Calculated properties

Task: estimate the PBEsol result for Al1 As1 Ga3 N3 (Cm, no. 8).
Answer: N(E) within ~0.2 eV of EF 0.083 states/eV per atom